Relaxed structures from a DFT study of atomic F adsorbed on Al/Rh-terminated RhAl(110) precovered with 5.9 Al(CH3) per nm²

They can include metastable forms and reference structures, such as a clean host or a free molecule. Learned potentials proposed many of the starting structures, and made any amorphous part.

A slab (Al38C6FH18Rh32), relaxed in rev-vdW-DF2 with the first 32 atoms held:
95
Lattice="10.3569 0 0 -3.4523 9.7646 0 0 0 25" pbc="T T F"
Rh 0.863 1.221 6
Al 3.452 1.221 6
Rh 6.042 1.221 6
Al 8.631 1.221 6
Al 0 3.662 6
Rh 2.589 3.662 6
Al 5.178 3.662 6
Rh 7.768 3.662 6
Rh -0.863 6.103 6
Al 1.726 6.103 6
Rh 4.315 6.103 6
Al 6.905 6.103 6
Al -1.726 8.544 6
Rh 0.863 8.544 6
Al 3.452 8.544 6
Rh 6.042 8.544 6
Al 0 0 8.114
Rh 2.589 0 8.114
Al 5.178 0 8.114
Rh 7.768 0 8.114
Rh -0.863 2.441 8.114
Al 1.726 2.441 8.114
Rh 4.315 2.441 8.114
Al 6.905 2.441 8.114
Al -1.726 4.882 8.114
Rh 0.863 4.882 8.114
Al 3.452 4.882 8.114
Rh 6.042 4.882 8.114
Rh -2.589 7.324 8.114
Al 0 7.324 8.114
Rh 2.589 7.324 8.114
Al 5.179 7.324 8.114
Rh 0.858 1.212 10.248
Al 3.451 1.222 10.223
Rh 6.067 1.209 10.22
Rh 7.787 3.641 10.22
Al 0.005 3.664 10.226
Rh 2.587 3.661 10.175
Al 5.157 3.677 10.208
Rh -0.879 6.125 10.226
Al 1.746 6.089 10.214
Rh 4.316 6.105 10.175
Al 6.903 6.103 10.224
Al 3.452 8.538 10.226
Rh 0.836 8.552 10.226
Rh 6.048 8.552 10.248
Al 8.627 1.223 10.256
Al -1.722 8.541 10.262
Al 10.347 0.007 12.348
Rh 4.287 2.449 12.277
Al 1.753 2.471 12.299
Al -1.72 4.881 12.312
Rh 0.885 4.86 12.288
Rh 6.024 4.906 12.277
Rh 2.618 7.311 12.287
Al 5.159 7.288 12.299
Al 1.729 9.759 12.312
Al 6.82 2.501 12.386
Al 0.076 7.27 12.43
Rh 7.755 0.005 12.477
Rh 9.485 2.451 12.478
Rh -2.582 7.315 12.482
Rh -0.852 9.76 12.482
Al 3.458 4.878 13.128
Al 3.629 1.419 14.315
Al 0.174 3.841 14.318
Al 6.775 5.87 14.315
Al 3.341 8.32 14.318
Al 8.518 1.299 14.4
Al -1.777 8.581 14.403
F 3.484 4.86 14.852
C 8.296 1.445 16.348
C 3.877 1.603 16.253
C 0.401 4.011 16.259
C 6.688 5.576 16.253
C 3.249 8.043 16.257
H 4.746 2.255 16.435
H 6.366 4.539 16.437
H 1.324 4.585 16.44
H 3.01 6.981 16.43
C -1.964 8.714 16.358
H 7.316 1.057 16.664
H 3.004 2.1 16.709
H 8.372 2.491 16.681
H -0.442 4.553 16.719
H 5.931 6.233 16.712
H -2.925 8.301 16.701
H 2.458 8.658 16.717
H -1.896 9.758 16.7
H 4.033 0.647 16.773
H 0.486 3.041 16.773
H 7.644 5.748 16.77
H 4.191 8.279 16.776
H 9.068 0.87 16.888
H -1.165 8.151 16.87

A slab (Al38C6FH18Rh32), relaxed in rev-vdW-DF2 with the first 32 atoms held:
95
Lattice="10.3569 0 0 -3.4523 9.7646 0 0 0 25" pbc="T T F"
Rh 0.863 1.221 6
Al 3.452 1.221 6
Rh 6.042 1.221 6
Al 8.631 1.221 6
Al 0 3.662 6
Rh 2.589 3.662 6
Al 5.178 3.662 6
Rh 7.768 3.662 6
Rh -0.863 6.103 6
Al 1.726 6.103 6
Rh 4.315 6.103 6
Al 6.905 6.103 6
Al -1.726 8.544 6
Rh 0.863 8.544 6
Al 3.452 8.544 6
Rh 6.042 8.544 6
Al 0 0 8.114
Rh 2.589 0 8.114
Al 5.178 0 8.114
Rh 7.768 0 8.114
Rh -0.863 2.441 8.114
Al 1.726 2.441 8.114
Rh 4.315 2.441 8.114
Al 6.905 2.441 8.114
Al -1.726 4.882 8.114
Rh 0.863 4.882 8.114
Al 3.452 4.882 8.114
Rh 6.042 4.882 8.114
Rh -2.589 7.324 8.114
Al 0 7.324 8.114
Rh 2.589 7.324 8.114
Al 5.179 7.324 8.114
Rh 0.857 1.213 10.248
Al 3.453 1.227 10.226
Rh 6.068 1.213 10.226
Rh 7.784 3.64 10.226
Al 0.002 3.662 10.224
Rh 2.589 3.659 10.175
Al 5.159 3.676 10.214
Rh -0.883 6.123 10.22
Al 1.748 6.088 10.208
Rh 4.317 6.104 10.175
Al 6.899 6.1 10.226
Al 3.453 8.542 10.224
Rh 0.837 8.556 10.22
Rh 6.047 8.553 10.248
Al 8.626 1.224 10.262
Al -1.723 8.541 10.256
Al 5.175 0.006 12.312
Al 1.745 2.476 12.299
Rh 4.287 2.454 12.288
Rh 0.88 4.859 12.276
Rh 6.02 4.905 12.288
Al 8.624 4.883 12.312
Rh 2.617 7.316 12.276
Al 5.151 7.294 12.299
Al -3.442 9.758 12.348
Al 6.828 2.495 12.431
Al 0.085 7.263 12.386
Rh 7.757 0.004 12.483
Rh 9.486 2.45 12.482
Rh -2.581 7.314 12.478
Rh -0.851 9.76 12.478
Al 3.446 4.887 13.128
Al 3.563 1.445 14.318
Al 0.13 3.895 14.315
Al 6.73 5.924 14.318
Al 3.275 8.344 14.315
Al 8.682 1.185 14.403
Al -1.613 8.464 14.4
F 3.419 4.906 14.852
C 3.648 1.721 16.258
C 0.219 4.189 16.253
C 6.496 5.754 16.258
C 3.023 8.163 16.252
C -1.395 8.306 16.348
C 8.871 1.054 16.358
H 3.88 2.783 16.434
H 0.56 5.221 16.435
H 5.574 5.178 16.434
H 2.143 7.525 16.433
H 8.784 0.013 16.705
H 4.442 1.11 16.72
H 9.841 1.45 16.696
H 0.963 3.52 16.714
H 7.338 5.214 16.722
H -1.439 7.254 16.667
H 3.887 7.653 16.71
H -0.43 8.722 16.675
H 2.706 1.478 16.773
H -0.741 4.034 16.768
H 6.407 6.724 16.771
H 2.88 9.122 16.773
H 8.086 1.636 16.87
H -2.189 8.848 16.889

A slab (Al38C6FH18Rh32), relaxed in rev-vdW-DF2 with the first 32 atoms held:
95
Lattice="10.3569 0 0 -3.4523 9.7646 0 0 0 25" pbc="T T F"
Rh 0.863 1.221 6
Al 3.452 1.221 6
Rh 6.042 1.221 6
Al 8.631 1.221 6
Al 0 3.662 6
Rh 2.589 3.662 6
Al 5.178 3.662 6
Rh 7.768 3.662 6
Rh -0.863 6.103 6
Al 1.726 6.103 6
Rh 4.315 6.103 6
Al 6.905 6.103 6
Al -1.726 8.544 6
Rh 0.863 8.544 6
Al 3.452 8.544 6
Rh 6.042 8.544 6
Al 0 0 8.114
Rh 2.589 0 8.114
Al 5.178 0 8.114
Rh 7.768 0 8.114
Rh -0.863 2.441 8.114
Al 1.726 2.441 8.114
Rh 4.315 2.441 8.114
Al 6.905 2.441 8.114
Al -1.726 4.882 8.114
Rh 0.863 4.882 8.114
Al 3.452 4.882 8.114
Rh 6.042 4.882 8.114
Rh -2.589 7.324 8.114
Al 0 7.324 8.114
Rh 2.589 7.324 8.114
Al 5.179 7.324 8.114
Rh 0.837 1.228 10.226
Al 3.452 1.215 10.226
Rh 6.048 1.228 10.248
Rh 2.615 3.65 10.22
Al -0.001 3.663 10.224
Rh 7.762 3.653 10.248
Rh -0.865 6.102 10.175
Al 1.705 6.118 10.208
Rh 4.335 6.083 10.22
Al 6.91 6.106 10.226
Al -1.706 8.53 10.214
Rh 0.863 8.546 10.175
Al 3.451 8.544 10.223
Rh 6.025 8.566 10.226
Al 8.635 1.217 10.262
Al 5.175 3.664 10.256
Al 1.729 2.435 12.313
Al 6.894 2.448 12.348
Al -1.699 4.912 12.298
Rh 0.835 4.89 12.277
Rh -2.567 7.301 12.288
Rh 2.573 7.347 12.276
Al 5.185 7.322 12.312
Al 1.708 9.729 12.299
Rh -0.834 9.752 12.288
Al 3.367 4.943 12.385
Al -3.376 9.711 12.431
Rh -0.853 2.437 12.482
Rh 4.303 2.446 12.477
Rh 6.033 4.892 12.477
Rh 4.323 9.756 12.482
Al 0.007 7.319 13.128
Al 3.344 0.997 14.318
Al 0.175 3.861 14.315
Al 7.08 6.28 14.318
Al 3.325 8.309 14.315
Al 8.576 1.259 14.403
Al 5.063 3.744 14.399
F 0.035 7.3 14.852
C 3.267 0.72 16.258
C 4.833 3.903 16.346
C 0.419 4.042 16.253
C 7.317 6.444 16.258
C 3.245 8.011 16.252
C 8.379 1.396 16.357
H 1.281 4.703 16.439
H -2.109 7.007 16.434
H 2.93 6.971 16.434
H -0.412 9.422 16.436
H 7.417 0.982 16.695
H 2.473 1.328 16.723
H 8.443 2.442 16.696
H 3.855 3.51 16.662
H -0.459 4.527 16.712
H 4.9 4.953 16.669
H 6.483 6.997 16.722
H 2.484 8.661 16.715
H 4.21 0.968 16.77
H 0.586 3.085 16.77
H 7.392 5.473 16.771
H 4.201 8.188 16.768
H 9.176 0.836 16.875
H 5.607 3.339 16.894

A slab (Al38C6H18Rh32), relaxed in rev-vdW-DF2 with the first 32 atoms held:
94
Lattice="10.3569 0 0 -3.4523 9.7646 0 0 0 25" pbc="T T F"
Rh 0.863 1.221 6
Al 3.452 1.221 6
Rh 6.042 1.221 6
Al 8.631 1.221 6
Al 0 3.662 6
Rh 2.589 3.662 6
Al 5.178 3.662 6
Rh 7.768 3.662 6
Rh -0.863 6.103 6
Al 1.726 6.103 6
Rh 4.315 6.103 6
Al 6.905 6.103 6
Al -1.726 8.544 6
Rh 0.863 8.544 6
Al 3.452 8.544 6
Rh 6.042 8.544 6
Al 0 0 8.114
Rh 2.589 0 8.114
Al 5.178 0 8.114
Rh 7.768 0 8.114
Rh -0.863 2.441 8.114
Al 1.726 2.441 8.114
Rh 4.315 2.441 8.114
Al 6.905 2.441 8.114
Al -1.726 4.882 8.114
Rh 0.863 4.882 8.114
Al 3.452 4.882 8.114
Rh 6.042 4.882 8.114
Rh -2.589 7.324 8.114
Al 0 7.324 8.114
Rh 2.589 7.324 8.114
Al 5.179 7.324 8.114
Al 3.453 1.22 10.223
Rh 6.069 1.208 10.224
Rh 7.789 3.64 10.224
Al 0.002 3.663 10.224
Rh 2.592 3.667 10.195
Al 5.174 3.665 10.206
Rh -0.882 6.126 10.227
Al 1.729 6.101 10.207
Rh 4.312 6.098 10.195
Al 6.905 6.102 10.223
Al 3.452 8.541 10.224
Rh 0.835 8.554 10.227
Rh 0.861 1.216 10.251
Al 8.63 1.221 10.252
Al -1.724 8.542 10.255
Rh 6.045 8.548 10.251
Al 10.348 0.007 12.344
Rh 4.293 2.426 12.288
Al 1.747 2.457 12.314
Al -1.718 4.88 12.311
Rh 0.862 4.857 12.29
Rh 6.048 4.908 12.288
Rh 2.613 7.333 12.29
Al 5.171 7.299 12.314
Al 1.731 9.758 12.311
Al 6.829 2.495 12.384
Al 0.07 7.274 12.424
Rh 7.762 0.006 12.482
Rh 9.486 2.445 12.482
Al 3.454 4.881 12.481
Rh -2.578 7.32 12.483
Rh -0.857 9.755 12.483
Al 3.623 1.375 14.314
Al 0.164 3.82 14.314
Al 6.815 5.89 14.314
Al 3.358 8.337 14.314
Al 8.53 1.291 14.403
Al -1.789 8.588 14.403
C 3.898 1.557 16.254
C 0.43 3.998 16.256
C 6.733 5.569 16.254
C 3.277 8.027 16.256
C 8.338 1.427 16.359
H 4.803 2.16 16.437
H 6.467 4.515 16.435
H 1.328 4.609 16.446
H 2.999 6.977 16.445
C -1.998 8.738 16.358
H 1.516 0.02 16.693
H 7.372 1.02 16.695
H 3.053 2.085 16.728
H 8.4 2.473 16.696
H -0.425 4.509 16.731
H 5.952 6.189 16.726
H 7.395 8.326 16.695
H 2.511 8.663 16.731
H 4.015 0.592 16.772
H 0.555 3.03 16.767
H 7.681 5.782 16.773
H 4.231 8.23 16.767
H 9.131 0.866 16.881
H -1.205 8.181 16.886
